Relaxed structures from a DFT study of interstitial Au at the perfect screw dislocation in Si (Fd-3m)

They can include metastable forms and reference structures, such as a clean host or a free molecule. Learned potentials proposed many of the starting structures, and made any amorphous part.

The defect in the dipole's cell (AuSi576, charge +1), relaxed in r2SCAN:
577
Lattice="20.3435 -18.8596 1.9249 19.8426 18.8596 -1.9245 0 0 15.3992" pbc="T T T"
Si 28.878 9.829 -0.931
Si 13.281 8.967 -0.704
Si 26.645 9.086 -0.71
Si 13.275 6.611 -0.632
Si 15.505 9.759 -0.559
Si 24.412 13.014 -0.566
Si 17.76 5.867 -0.463
Si 24.419 5.928 -0.508
Si 19.972 9.034 -0.491
Si 22.192 9.844 -0.525
Si 15.512 12.115 -0.533
Si 22.191 12.202 -0.482
Si 17.728 12.923 -0.451
Si 19.976 6.678 -0.443
Si 17.785 3.514 -0.319
Si 17.715 15.278 -0.325
Si 19.923 16.1 -0.297
Si 19.857 18.452 -0.054
Si 13.569 -0.454 0.049
Si 15.732 0.361 -0.029
Si 39.067 0.381 -0.003
Si 5.6 0.446 0.079
Si 28.789 0.56 0.29
Si 24.655 -3.501 0.383
Si 13.504 -2.813 0.362
Si 5.489 2.79 0.355
Si 34.499 3.502 0.393
Si 26.881 -2.685 0.52
Si 11.318 -3.7 0.649
Si 7.72 3.515 0.604
Si 11.304 -6.019 0.728
Si 32.29 2.696 0.73
Si 7.711 5.891 0.697
Si 29.156 -6.641 0.815
Si 9.925 6.661 1.04
Si 29.957 6.781 0.958
Si 9.926 9.028 0.954
Si 29.99 9.114 0.986
Si 9.049 -6.674 1.056
Si 31.362 -5.838 1.136
Si 31.368 -3.436 1.208
Si 27.711 6.053 1.239
Si 12.158 9.782 1.165
Si 12.202 2.676 1.347
Si 14.406 5.841 1.338
Si 25.535 9.862 1.262
Si 25.541 12.224 1.313
Si 6.767 -2.659 1.381
Si 27.524 3.747 1.446
Si 16.631 6.631 1.436
Si 23.309 6.711 1.427
Si 16.631 8.984 1.377
Si 23.311 9.068 1.387
Si 18.848 9.797 1.431
Si 14.383 12.92 1.363
Si 4.55 -3.483 1.501
Si 33.608 -2.753 1.483
Si 14.422 3.483 1.49
Si 21.093 5.901 1.492
Si 18.847 12.152 1.467
Si 21.062 12.964 1.465
Si 10.287 -0.549 1.605
Si 18.904 2.729 1.642
Si 25.416 2.796 1.626
Si 21.11 3.545 1.63
Si 21.042 15.317 1.598
Si 33.588 -0.403 1.808
Si 23.329 -0.388 1.921
Si 2.202 0.417 1.901
Si 12.405 0.353 1.884
Si 18.985 0.38 1.904
Si 25.492 0.434 1.856
Si 35.781 0.373 1.926
Si 16.778 -0.434 1.954
Si 6.681 -0.335 2.025
Si 19.168 -16.128 2.18
Si 21.375 -15.306 2.2
Si 21.281 -3.544 2.203
Si 16.832 -2.787 2.185
Si 23.492 -2.727 2.246
Si 21.349 -12.951 2.332
Si 19.09 -6.7 2.337
Si 21.309 -5.896 2.344
Si 14.62 -3.588 2.292
Si 35.664 2.719 2.256
Si 4.365 3.577 2.282
Si 16.888 -12.214 2.378
Si 23.567 -12.145 2.405
Si 16.877 -9.857 2.429
Si 23.568 -9.787 2.436
Si 19.099 -9.056 2.381
Si 14.632 -5.942 2.425
Si 14.661 -13.004 2.492
Si 25.794 -6.623 2.503
Si 10.155 -2.771 2.517
Si 12.406 -9.083 2.643
Si 25.788 -8.978 2.57
Si 12.416 -6.735 2.641
Si 28.048 -3.485 2.563
Si 8.816 2.871 2.65
Si 28.031 -5.854 2.683
Si 31.074 3.567 2.659
Si 28.8 0.564 2.823
Si 31.132 5.917 2.767
Si 8.713 0.566 2.93
Si 11.056 5.852 3.033
Si 28.867 9.878 2.96
Si 32.505 -6.719 3.064
Si 7.931 -5.857 3.051
Si 28.84 2.873 3.145
Si 13.275 9 3.14
Si 7.946 -3.49 3.161
Si 30.259 -2.75 3.178
Si 11.062 3.485 3.178
Si 13.28 6.637 3.217
Si 26.623 6.762 3.214
Si 26.638 9.111 3.184
Si 15.507 9.764 3.276
Si 22.188 9.839 3.326
Si 15.509 12.117 3.288
Si 24.408 13.003 3.277
Si 34.725 -3.576 3.403
Si 17.753 5.858 3.386
Si 24.41 5.945 3.362
Si 19.97 6.672 3.407
Si 19.969 9.028 3.358
Si 22.189 12.195 3.367
Si 17.724 12.93 3.393
Si 36.94 -2.785 3.533
Si 3.404 -2.718 3.482
Si 15.558 2.695 3.475
Si 17.774 3.504 3.531
Si 24.363 3.591 3.537
Si 17.714 15.287 3.517
Si 22.182 2.764 3.602
Si 19.922 16.103 3.552
Si 26.764 -0.343 3.72
Si 3.251 -0.378 3.814
Si 36.926 -0.433 3.797
Si 15.604 0.354 3.83
Si 22.278 0.413 3.834
Si 32.525 0.362 3.823
Si 39.118 0.388 3.837
Si 19.867 18.452 3.824
Si 13.38 -0.459 3.932
Si 20.093 -0.409 3.859
Si 5.413 0.438 3.894
Si 22.5 -16.093 4.097
Si 18.039 -15.334 4.131
Si 17.951 -3.572 4.125
Si 20.162 -2.759 4.1
Si 30.402 -0.54 4.115
Si 24.636 -3.488 4.233
Si 13.492 -2.803 4.212
Si 5.481 2.796 4.203
Si 34.52 3.493 4.246
Si 18.015 -12.981 4.281
Si 24.688 -12.929 4.331
Si 20.234 -12.175 4.267
Si 20.224 -9.819 4.308
Si 22.446 -9.015 4.347
Si 15.756 -6.725 4.337
Si 22.44 -6.657 4.294
Si 17.974 -5.926 4.257
Si 26.857 -2.669 4.345
Si 15.758 -9.081 4.372
Si 24.662 -5.85 4.385
Si 32.302 2.672 4.414
Si 13.534 -12.226 4.462
Si 26.911 -12.147 4.5
Si 13.537 -9.875 4.52
Si 26.911 -9.793 4.51
Si 11.26 -3.521 4.465
Si 7.662 3.687 4.489
Si 11.265 -5.894 4.569
Si 7.668 6.005 4.563
Si 29.148 -6.683 4.671
Si 29.14 -9.041 4.751
Si 29.998 6.685 4.756
Si 9.927 9.021 4.807
Si 30.01 9.043 4.806
Si 9.041 -6.63 4.935
Si 9.92 6.665 4.886
Si 31.401 -6.018 4.985
Si 31.419 -3.698 5.039
Si 12.158 9.765 5.046
Si 27.784 5.905 5.068
Si 25.515 9.893 5.125
Si 6.775 -2.693 5.206
Si 12.21 2.649 5.226
Si 27.777 3.532 5.187
Si 14.402 5.833 5.185
Si 16.628 8.986 5.22
Si 23.301 9.075 5.245
Si 25.524 12.243 5.176
Si 14.398 12.867 5.206
Si 4.555 -3.5 5.342
Si 33.607 -2.817 5.333
Si 14.428 3.47 5.345
Si 21.083 5.906 5.348
Si 16.628 6.63 5.284
Si 23.297 6.719 5.288
Si 18.847 9.799 5.279
Si 18.847 12.157 5.312
Si 21.065 12.97 5.313
Si 25.552 2.789 5.418
Si 21.048 15.326 5.445
Si 8.691 0.533 5.452
Si 18.884 2.731 5.502
Si 21.084 3.552 5.5
Si 33.681 -0.457 5.659
Si 6.571 -0.369 5.733
Si 18.963 0.379 5.734
Si 25.669 0.441 5.659
Si 16.775 -0.438 5.759
Si 23.448 -0.377 5.759
Si 2.221 0.416 5.803
Si 35.844 0.359 5.757
Si 12.3 0.324 5.878
Si 19.173 -16.122 6.017
Si 21.384 -15.311 6.042
Si 16.825 -2.788 6.027
Si 14.615 -3.595 6.139
Si 21.286 -3.533 6.059
Si 23.501 -2.718 6.105
Si 35.683 2.698 6.098
Si 4.37 3.576 6.133
Si 21.358 -12.956 6.18
Si 16.887 -12.21 6.231
Si 19.101 -9.051 6.235
Si 19.093 -6.695 6.192
Si 21.313 -5.888 6.197
Si 14.664 -13.01 6.341
Si 23.576 -12.153 6.255
Si 16.879 -9.853 6.282
Si 23.566 -9.798 6.285
Si 25.785 -6.655 6.346
Si 14.632 -5.949 6.267
Si 25.793 -9.016 6.413
Si 12.408 -6.726 6.445
Si 28.007 -3.507 6.381
Si 8.82 2.756 6.359
Si 12.403 -9.082 6.466
Si 28.01 -5.873 6.526
Si 10.165 -2.879 6.513
Si 31.117 3.483 6.452
Si 30.364 -0.579 6.632
Si 31.137 5.853 6.598
Si 10.266 -0.574 6.785
Si 28.886 9.821 6.787
Si 7.911 -5.844 6.925
Si 30.259 -2.891 6.879
Si 11.037 5.845 6.88
Si 32.509 -6.745 6.964
Si 7.915 -3.482 7.049
Si 11.026 3.477 7.003
Si 26.644 6.732 6.999
Si 13.281 8.961 6.994
Si 26.65 9.081 6.995
Si 28.906 2.781 7.112
Si 13.274 6.607 7.067
Si 15.508 9.746 7.129
Si 15.518 12.094 7.142
Si 24.406 13.019 7.142
Si 34.747 -3.652 7.221
Si 17.755 5.872 7.24
Si 24.43 5.93 7.195
Si 19.966 9.038 7.212
Si 22.185 9.849 7.181
Si 22.186 12.206 7.222
Si 17.726 12.921 7.244
Si 3.42 -2.718 7.327
Si 15.568 2.704 7.337
Si 24.447 3.575 7.341
Si 19.971 6.682 7.262
Si 36.939 -2.802 7.382
Si 22.233 2.765 7.425
Si 17.774 3.518 7.392
Si 17.715 15.277 7.366
Si 19.921 16.099 7.401
Si 32.408 0.298 7.523
Si 22.281 0.412 7.639
Si 36.912 -0.452 7.654
Si 3.378 -0.376 7.684
Si 20.076 -0.406 7.687
Si 26.649 -0.374 7.692
Si 15.732 0.362 7.673
Si 39.091 0.378 7.691
Si 19.848 18.449 7.657
Si 13.568 -0.454 7.751
Si 5.6 0.444 7.783
Si 22.507 -16.091 7.949
Si 20.155 -2.756 7.948
Si 28.766 0.545 7.937
Si 18.05 -15.339 7.976
Si 17.943 -3.567 7.974
Si 18.019 -12.986 8.127
Si 20.235 -12.179 8.113
Si 22.436 -6.665 8.144
Si 17.967 -5.923 8.108
Si 24.64 -3.508 8.083
Si 13.504 -2.813 8.064
Si 5.486 2.788 8.057
Si 34.535 3.46 8.082
Si 24.691 -12.929 8.191
Si 20.224 -9.824 8.157
Si 15.753 -9.083 8.224
Si 22.445 -9.021 8.195
Si 15.747 -6.725 8.19
Si 24.659 -5.866 8.231
Si 26.86 -2.701 8.211
Si 32.32 2.618 8.205
Si 13.525 -12.23 8.306
Si 7.717 3.51 8.306
Si 26.905 -12.13 8.399
Si 13.524 -9.865 8.365
Si 26.905 -9.782 8.388
Si 11.306 -6.019 8.433
Si 11.319 -3.7 8.352
Si 7.708 5.884 8.399
Si 29.141 -6.684 8.515
Si 29.141 -9.044 8.603
Si 30.021 6.651 8.606
Si 9.922 6.651 8.744
Si 9.921 9.014 8.659
Si 30.026 9.018 8.657
Si 9.053 -6.678 8.769
Si 31.362 -5.936 8.842
Si 31.368 -3.574 8.898
Si 27.762 6.006 8.909
Si 12.157 9.754 8.877
Si 12.197 2.677 9.05
Si 27.771 3.689 9.017
Si 14.403 5.844 9.042
Si 25.538 9.856 8.962
Si 25.542 12.22 9.014
Si 33.625 -2.92 9.133
Si 6.763 -2.655 9.088
Si 16.626 6.638 9.139
Si 23.314 6.71 9.126
Si 16.624 8.993 9.082
Si 23.312 9.067 9.087
Si 18.842 9.801 9.134
Si 14.398 12.851 9.053
Si 4.546 -3.48 9.207
Si 14.414 3.486 9.194
Si 21.097 5.901 9.193
Si 18.84 12.156 9.169
Si 21.055 12.967 9.168
Si 10.285 -0.547 9.306
Si 18.909 2.731 9.345
Si 25.577 2.796 9.267
Si 21.121 3.545 9.333
Si 21.033 15.32 9.301
Si 33.569 -0.608 9.354
Si 25.498 0.435 9.538
Si 23.333 -0.382 9.618
Si 35.741 0.322 9.571
Si 2.196 0.415 9.609
Si 12.404 0.354 9.585
Si 18.985 0.381 9.607
Si 16.779 -0.434 9.656
Si 6.679 -0.332 9.731
Si 19.197 -16.129 9.852
Si 21.395 -15.305 9.887
Si 21.281 -3.542 9.905
Si 16.832 -2.787 9.887
Si 23.492 -2.723 9.947
Si 35.744 2.676 9.902
Si 21.351 -12.951 10.031
Si 19.09 -6.702 10.039
Si 21.309 -5.895 10.046
Si 14.62 -3.592 9.994
Si 4.361 3.576 9.984
Si 16.885 -12.225 10.077
Si 23.568 -12.148 10.105
Si 16.877 -9.866 10.13
Si 23.564 -9.792 10.136
Si 19.099 -9.059 10.083
Si 14.632 -5.947 10.127
Si 14.662 -13.035 10.174
Si 25.784 -6.635 10.201
Si 28.027 -3.515 10.244
Si 10.154 -2.77 10.218
Si 12.414 -9.094 10.34
Si 25.782 -8.988 10.269
Si 12.417 -6.744 10.342
Si 31.186 3.427 10.281
Si 28.019 -5.879 10.378
Si 28.781 0.57 10.42
Si 8.811 2.871 10.354
Si 31.173 5.807 10.454
Si 8.713 0.566 10.634
Si 28.886 9.836 10.622
Si 11.055 5.851 10.738
Si 32.507 -6.756 10.782
Si 7.931 -5.858 10.753
Si 30.249 -2.834 10.826
Si 7.946 -3.49 10.863
Si 28.939 2.845 10.86
Si 11.057 3.484 10.882
Si 13.279 6.635 10.926
Si 26.65 6.726 10.885
Si 13.274 8.997 10.855
Si 26.656 9.082 10.867
Si 24.43 5.932 11.048
Si 15.504 9.768 10.992
Si 22.187 9.838 11.023
Si 15.505 12.121 11.015
Si 24.406 13.003 10.974
Si 34.755 -3.674 11.066
Si 17.751 5.863 11.087
Si 19.97 6.674 11.104
Si 19.967 9.03 11.057
Si 22.187 12.195 11.067
Si 17.721 12.929 11.1
Si 36.938 -2.808 11.232
Si 3.397 -2.714 11.185
Si 15.557 2.695 11.174
Si 17.772 3.507 11.229
Si 24.453 3.578 11.183
Si 17.705 15.284 11.227
Si 22.242 2.765 11.278
Si 19.912 16.104 11.258
Si 26.777 -0.336 11.399
Si 32.611 0.076 11.357
Si 36.855 -0.456 11.487
Si 3.245 -0.375 11.521
Si 15.603 0.353 11.53
Si 22.292 0.414 11.534
Si 39.069 0.374 11.539
Si 19.84 18.454 11.523
Si 30.383 -0.596 11.595
Si 13.378 -0.461 11.632
Si 20.102 -0.407 11.559
Si 5.409 0.442 11.599
Si 22.495 -16.095 11.799
Si 18.091 -15.352 11.805
Si 17.953 -3.573 11.826
Si 20.165 -2.758 11.802
Si 32.62 2.376 11.76
Si 24.646 -3.482 11.93
Si 13.49 -2.805 11.911
Si 5.474 2.799 11.908
Si 34.672 3.454 11.888
Si 18.012 -12.996 11.978
Si 24.686 -12.931 12.033
Si 20.231 -12.18 11.968
Si 20.224 -9.823 12.009
Si 22.447 -9.015 12.048
Si 15.756 -6.732 12.038
Si 22.443 -6.656 11.995
Si 17.974 -5.928 11.958
Si 26.869 -2.656 12.032
Si 13.542 -12.252 12.147
Si 15.758 -9.09 12.072
Si 24.666 -5.844 12.084
Si 26.908 -12.15 12.203
Si 13.539 -9.896 12.217
Si 26.907 -9.795 12.212
Si 11.259 -3.526 12.164
Si 7.658 3.689 12.193
Si 11.265 -5.9 12.265
Si 7.669 6.007 12.265
Si 29.139 -6.689 12.372
Si 29.993 6.66 12.413
Si 29.134 -9.047 12.455
Si 9.927 9.029 12.511
Si 30.013 9.026 12.486
Si 9.049 -6.661 12.617
Si 9.92 6.67 12.589
Si 31.387 -6.03 12.691
Si 31.406 -3.712 12.73
Si 27.78 5.898 12.77
Si 12.155 9.782 12.755
Si 25.523 9.88 12.807
Si 6.773 -2.69 12.904
Si 12.21 2.648 12.926
Si 27.805 3.53 12.899
Si 14.404 5.83 12.888
Si 16.627 8.991 12.931
Si 23.308 9.067 12.935
Si 25.529 12.232 12.864
Si 14.39 12.889 12.941
Si 4.553 -3.5 13.041
Si 33.641 -2.966 12.992
Si 14.428 3.468 13.045
Si 21.089 5.903 13.039
Si 16.628 6.633 12.988
Si 23.305 6.71 12.973
Si 18.848 9.799 12.98
Si 18.847 12.156 13.015
Si 21.065 12.97 13.013
Si 25.571 2.79 13.116
Si 21.046 15.326 13.145
Si 8.692 0.534 13.153
Si 18.898 2.729 13.185
Si 21.105 3.549 13.171
Si 33.627 -0.682 13.33
Si 6.573 -0.367 13.432
Si 18.967 0.379 13.43
Si 25.698 0.443 13.357
Si 16.777 -0.438 13.457
Si 23.468 -0.372 13.46
Si 35.755 0.303 13.482
Si 2.201 0.417 13.502
Si 12.299 0.323 13.577
Si 19.166 -16.135 13.725
Si 21.378 -15.316 13.749
Si 16.825 -2.789 13.726
Si 31.427 1.989 13.703
Si 14.614 -3.597 13.837
Si 21.294 -3.532 13.758
Si 23.512 -2.716 13.804
Si 35.662 2.657 13.824
Si 4.362 3.58 13.838
Si 21.356 -12.958 13.882
Si 16.877 -12.23 13.934
Si 19.098 -9.057 13.935
Si 19.093 -6.699 13.892
Si 21.314 -5.889 13.897
Si 14.653 -13.048 14.028
Si 23.576 -12.147 13.956
Si 16.875 -9.867 13.982
Si 23.574 -9.787 13.986
Si 25.807 -6.622 14.047
Si 14.63 -5.951 13.965
Si 25.804 -8.993 14.113
Si 12.407 -6.732 14.142
Si 28.055 -3.425 14.071
Si 30.296 -0.358 14.051
Si 8.822 2.757 14.059
Si 12.404 -9.091 14.157
Si 28.041 -5.817 14.224
Si 10.164 -2.881 14.209
Si 31.079 6.042 14.367
Si 30.328 -2.717 14.536
Si 10.266 -0.576 14.483
Si 7.914 -5.854 14.605
Si 11.04 5.847 14.579
Si 32.501 -6.721 14.681
Si 7.916 -3.49 14.738
Si 11.028 3.479 14.703
Si 26.63 6.738 14.695
Si 30.666 3.813 14.799
Si 34.729 -3.622 14.982
Si 3.419 -2.717 15.024
Si 15.575 2.702 15.031
Si 28.602 2.834 15.029
Si 24.421 3.573 15.028
Si 36.933 -2.801 15.098
Si 22.215 2.763 15.114
Au 32.505 0.422 15.214
Si 22.287 0.41 15.335
Si 36.882 -0.451 15.369
Si 3.377 -0.374 15.376
Si 20.08 -0.408 15.384
Si 26.668 -0.362 15.412
Si 20.156 -2.758 15.646
Si 22.495 -16.089 15.66
Si 18.031 -15.365 15.691
Si 17.943 -3.568 15.671
Si 18.006 -13.004 15.829
Si 20.226 -12.188 15.813
Si 22.441 -6.664 15.842
Si 17.966 -5.924 15.806
Si 24.693 -12.923 15.892
Si 20.222 -9.83 15.856
Si 15.749 -9.085 15.921
Si 22.444 -9.021 15.894
Si 15.745 -6.726 15.887
Si 24.665 -5.859 15.932
Si 13.525 -12.239 16.011
Si 26.908 -12.118 16.099
Si 13.518 -9.867 16.062
Si 26.915 -9.764 16.087
Si 29.15 -9.013 16.302
